Computed values

DFT (r2SCAN) run on orthorhombic Zn₂CdSe₃ (space group Cmc2₁, orthorhombic) finished: harmonic average of the effective mass of holes over crystal directions = 0.314 m_0
DFT (PBE) run on Li2TaVO6 (space group R3), +1% uniaxial strain along [0001] finished: harmonic average of the effective mass of holes over crystal directions = 2.204 m_0, energy relative to the unstrained structure = 0.581 meV atom⁻¹, tension-positive uniaxial stress = 1.868 GPa
DFT (PBEsol) run on monoclinic In₂GeHfO₇ (space group Cm, monoclinic) (remark: doubtful) finished: harmonic average of the effective mass of holes over crystal directions = 4.059 m_0
DFT (PBE) run on orthorhombic ordered Cs₀.₅Na₀.₅Cl (space group Cmcm, orthorhombic) finished: harmonic average of the effective mass of holes over crystal directions = 1.605 m_0